| crystal | case | functional | remark | result |
|---|---|---|---|---|
| In-segregated Mo(110)/TiN(001) coincidence interface | area per solute 0.84 nm², supercell with 12:10 surface cells, rotation angle 26.2°, in-plane strains in TiN of -1.9% and -4.1% | DFT-r2SCAN | not checked against measurements; an idealized interface, with no sites tried inside the TiN | lowest segregation energy, referenced to a substitutional site in bulk Mo (negative values favour segregation) -0.52 eV |
| bcc Mo Σ13 (510)[001] symmetric tilt grain boundary containing In | solute concentration at the boundary of 1 atom/0.76 nm² | DFT-r2SCAN | this method missed its lab check | lowest segregation energy, referenced to a substitutional site in bulk Mo (negative values favour segregation) -1.31 eV |
| Co at the coincidence boundary between Mo (110) and Ru (0001) | substitution on the most open Mo site at one solute atom per 1.05 nm², 15:16 surface-cell supercell, twisted 24.7°, Ru strained by 3% and 0.9% | DFT-r2SCAN | not checked against measurements; an idealized interface, with no sites tried inside the Ru | segregation energy ΔE_seg from a bulk Mo substitutional site (negative if bound) -0.29 eV |
| silver at the coincidence-lattice interface between Mo(110) and the Si-terminated (111) face of cubic 3C-SiC | solute replacing the most open Mo atom, one per 0.84 nm², 6:5 surface-cell coincidence, 19.5° rotation, strain on SiC 2.3% and 0.2% | DFT-r2SCAN | not checked against measurements; an idealized interface, with no sites tried inside the SiC | segregation energy ΔE_seg from a bulk Mo substitutional site (negative if bound) -0.69 eV |
| Sn-doped Mo(110)/bilayer graphene coincidence interface | one solute atom per 1.12 nm², matched at 16:22 surface cells, rotated by 6.2°, graphene strained by -0.1% and -2.6% | rev-vdW-DF2 | not checked against measurements; an idealized interface, with no sites tried inside the graphene | lowest segregation energy, referenced to a substitutional site in bulk Mo (negative values favour segregation) -1.63 eV |
| Pd at the Mo(110)/TaN(0001) coincidence interface with Ta-terminated WC-type TaN | area per solute 1.05 nm², supercell with 15:14 surface cells, rotation angle 0.4°, in-plane strains in TaN of 1.4% and -0.7% | DFT-PBEsol | not checked against measurements; an idealized interface, with no sites tried inside the TaN | lowest segregation energy, referenced to a substitutional site in bulk Mo (negative values favour segregation) -0.71 eV |